Computed values

Cu$_{2}$ZnSnTe$_{2}$Se$_{2}$ (P1) was studied in r2SCAN+rVV10, where its ρ equals 5.93 g/cm3, its ΔE vs. competing phases equals 33 meV atom⁻¹ and its cohesive energy (E$_{coh}$) equals 3.32 eV atom⁻¹.

Ag$_{2}$HgGeSe$_{4}$ (I$\bar{4}$) was studied in r²SCAN, where its ρ equals 6.27 g/cm3, its ΔE vs. competing phases equals 1 meV atom⁻¹ and its cohesive energy (E$_{coh}$) equals 2.78 eV atom⁻¹.

Within HSE06, Ti4Al2CO (P-3m1) is found to have a ρ of 4.30 g/cm3 and a ΔE vs. competing phases of 56 meV atom⁻¹.

Within r²SCAN, Ti$_{5}$Sn$_{3}$O (P6$_{3}$/mcm) is found to have a ρ of 6.77 g/cm3, a ΔE vs. competing phases of 15 meV atom⁻¹, a cohesive energy (E$_{coh}$) of 4.90 eV atom⁻¹ and a N(E$_{F}$) of 0.61 per eV per atom.

FeVSbO$_{6}$ (P4$_{2}$nm) was studied in r2SCAN+U+rVV10, where its ρ equals 5.67 g/cm3 and its ΔE vs. competing phases equals -6 meV atom⁻¹.

Within r2SCAN+rVV10, PbSnSe$_{2}$ (R$\bar{3}$m) is found to have a ρ of 7.20 g/cm3, a ΔE vs. competing phases of 26 meV atom⁻¹, a cohesive energy (E$_{coh}$) of 3.54 eV atom⁻¹ and a N(E$_{F}$) of 0.00 per eV per atom.

ZnC$_{2}$O$_{4}$N$_{4}$H$_{6}$ (Pc) was studied in r2SCAN+rVV10, where its ρ equals 2.58 g/cm3, its ΔE vs. competing phases equals 122 meV atom⁻¹ and its cohesive energy (E$_{coh}$) equals 4.32 eV atom⁻¹.

Within r2SCAN+U, Cu$_{2}$CoO$_{4}$ (Fd$\bar{3}$m) is found to have a ρ of 5.90 g/cm3, a ΔE vs. competing phases of 81 meV atom⁻¹ and a N(E$_{F}$) of 0.03 per eV per atom.

CsBrO$_{4}$ (I4$_{1}$/amd) was studied in r²SCAN, where its ρ equals 3.78 g/cm3, its ΔE vs. competing phases equals 256 meV atom⁻¹ and its cohesive energy (E$_{coh}$) equals 2.67 eV atom⁻¹.

Within r²SCAN, Ag$_{4}$SiO$_{4}$ (P4$_{2}$/n) is found to have a ρ of 6.65 g/cm3, a ΔE vs. competing phases of -9 meV atom⁻¹ and a cohesive energy (E$_{coh}$) of 4.17 eV atom⁻¹.

Within r²SCAN, Sc$_{2}$TiIr$_{5}$B$_{2}$ (P4/mbm) is found to have a ρ of 13.67 g/cm3, a ΔE vs. competing phases of -30 meV atom⁻¹, a cohesive energy (E$_{coh}$) of 7.05 eV atom⁻¹ and a N(E$_{F}$) of 0.24 per eV per atom.

Within r²SCAN, MgIrIn$_{5}$ (P4/mmm) is found to have a ρ of 8.26 g/cm3, a ΔE vs. competing phases of 78 meV atom⁻¹, a cohesive energy (E$_{coh}$) of 3.11 eV atom⁻¹ and a N(E$_{F}$) of 0.41 per eV per atom.

Within optB86b-vdW, Co2Si-type Sr$_{2}$Ge is found to have a ρ of 4.18 g/cm3 and a ΔE vs. competing phases of -52 meV atom⁻¹.

Within r2SCAN+U, BaV$_{13}$O$_{18}$ (P$\bar{1}$) is found to have a ρ of 5.27 g/cm3 and a ΔE vs. competing phases of -4 meV atom⁻¹.

PbMn7O12 (Im-3) was studied in r²SCAN, where its ρ equals 6.38 g/cm3, its ΔE vs. competing phases equals 12 meV atom⁻¹, its cohesive energy (E$_{coh}$) equals 4.96 eV atom⁻¹ and its N(E$_{F}$) equals 0.13 per eV per atom.

SrCu4As2 (R-3m) was studied in r²SCAN, where its ρ equals 6.93 g/cm3, its ΔE vs. competing phases equals 28 meV atom⁻¹, its cohesive energy (E$_{coh}$) equals 3.71 eV atom⁻¹ and its N(E$_{F}$) equals 0.21 per eV per atom.